Simulation summary

compound	symmetry	system	functional	remark	result	measured
double perovskite Ba2MgWO6	Fm-3m	N-for-O substitution (N_{O})	r²SCAN with HSE06 band edges	-	(+3/+2) CTL above the VBM 0.46 eV; (+2/+1) CTL above the VBM 1.27 eV	-
B2 Mn1 O6 Tl1	P-1	-	r²SCAN + spin-orbit coupling	-	Mn orbital moment for magnetization along [1 0.79 0.14] -0.004 μB	-
Nd1 O4 V1	I41/amd	r2SCAN-optimized structure	G₀W₀@r²SCAN	4f levels left out	theoretical band gap 5.0 eV	optical gap = 3.72 eV (zircon, single crystal, 298 K, direct, from Urbach-edge fit, optical absorption)
Ag1 Bi1 S1 Se1	P63mc	-	r²SCAN + spin-orbit coupling	The undoped crystal's own electrons and holes change the coefficient by 10 μV/K or more up to 10¹⁹ per cm³ at 600 K and up to 10²⁰ at 900 K, and the second set's often at heavier doping and lower temperature too. Those values, of which some even have their sign reversed, hang on the gap, and on giving electrons and holes the same relaxation time. r2SCAN usually makes a gap too narrow. HSE06 gives these bands a gap of 0.85 eV	intrinsic carrier concentration n_i at T = 300 K 3.5e+14 per cm³	-
Cl2 F2 Os1	Cmmm	osmium-189 Mössbauer spectra	r²SCAN+rVV10	-	eQV_zz(Os) 3.79 mm/s; main component V_zz of the EFG tensor at Os 5.32 ×10²¹ V/m²; quadrupole asymmetry parameter for osmium 0.74	-
Cr2 S3	R-3c	-	r²SCAN + spin-orbit coupling	-	MCA constant -0.050 MJ/m³; magneto-crystalline anisotropy energy E_MCA -0.013 meV per magnetic atom	-
C12H9BrN4O	P-1	-	r²SCAN+rVV10 shifted to the HSE06 gap	-	ν_d 9.4	-
O8 P2 Sb1 V1	P21/m	-	r²SCAN + spin-orbit coupling	-	MCA constant 0.032 MJ/m³; magneto-crystalline anisotropy energy E_MCA 0.031 meV per magnetic atom	-
Hf2VAuC	P4/mmm	-	r²SCAN + spin-orbit coupling	-	MCA constant 0.15 MJ/m³; magneto-crystalline anisotropy energy E_MCA 0.077 meV per magnetic atom	-
cubic diamond (C)	-	P–P defect pair (P_{C}–P_{C})	HSE06	shallow levels aren't counted	highest stable charge state q_max 2 e	-
B2 Mg3 O8 Pt1	C2/m	holes in the valence band	HSE06 + spin-orbit coupling	-	thermopower at 900 K for a doping level of 1e+18 cm⁻³ 826 μV/K; thermopower at 900 K for a doping level of 1e+19 cm⁻³ 628 μV/K; thermopower at 900 K for a doping level of 1e+20 cm⁻³ 430 μV/K; thermopower at 900 K for a doping level of 1e+21 cm⁻³ 233 μV/K	-
O4 Sc1 V1	Cmcm	Sc self-interstitial (Sc_{i}), in the growth limit that most favours this defect	r²SCAN with HSE06 band edges	further charges may be stable	formation energy with the Fermi level at midgap -0.43 eV	-
weberite Na2CuGaF7	-	neutral vacancy on the Cu sublattice (V_{Cu}), 4b site (0, 0.5, 0), under Cu-rich conditions	r²SCAN	ends as Na on Cu's site beside a vacancy of Na	E_f 2.0 eV	-
FeRuAl2	I4/mmm	-	r²SCAN	-	mean Bader charge on iron atoms -0.65 e; mean Bader charge on ruthenium atoms -3.02 e; mean Bader charge on aluminum atoms 1.84 e	-
Ca1 O6 V2	C2/c	300 K	r²SCAN	-	median free path ℓ of the phonons that carry heat 5.1 nm; median relaxation time τ of the heat carriers 2.0 ps	-
GdHSe	P-6m2	-	r²SCAN + spin-orbit coupling	-	orbital moment per Gd atom (M ∥ a) 0.012 μB; local orbital moment on Gd for spin quantisation along the c axis 0.013 μB	-
Cd(0001)–ML arsenene interface	-	-	r²SCAN+rVV10	-	vacuum level shift on adding the 2D layer 0.222 eV	-
Gd2 Ir2 Mg3 Rh1 Y1	Amm2	iridium-193 Mössbauer spectra	r²SCAN	-	Ir Mössbauer ΔE_Q 2.29 mm/s; main component V_zz of the EFG tensor at Ir 14.8 ×10²¹ V/m²; quadrupole asymmetry parameter for iridium 0.19	-
Ba1 Mg3 N4 Ti1	Cm	Nb-for-Ti substitution (Nb_{Ti}), in the growth limit that most favours this defect	r²SCAN with HSE06 band edges	further charges may be stable	formation energy with the Fermi level at midgap -0.03 eV	-
Br4 Cl3 Rb8	C2/m	-	r²SCAN+rVV10	-	magnetic moment 0.0 μB per atom	-
F8 Na2 Rb1 Zr1	P2/m	-	r²SCAN + spin-orbit coupling	-	MCA constant 0.0010 MJ/m³; magneto-crystalline anisotropy energy E_MCA 0.0006 meV per magnetic atom	-
C7 Y4	P21/c	vacancy on the C sublattice (V_{C}), site 2a: 0 0 0	HSE06	-	(+3/+2) CTL above the VBM 0.01 eV; (+3/+2) CTL below the CBM 0.33 eV; (+2/+1) CTL above the VBM 0.33 eV; (+2/+1) CTL below the CBM 0.00 eV; (+1/0) CTL above the VBM 0.33 eV; (+1/0) CTL below the CBM 0.00 eV	-
cubic YPd3(110)/perovskite YScO3(001) stack	-	-	r²SCAN+rVV10	-	interface dipole (ID) 0.75 eV	-
Au1 Hf3 Mo2	P4/mmm	gold-197 Mössbauer spectra	r²SCAN	-	Au Mössbauer ΔE_Q -3.01 mm/s; main component V_zz of the EFG tensor at Au -28.4 ×10²¹ V/m²; quadrupole asymmetry parameter for gold 0.00	-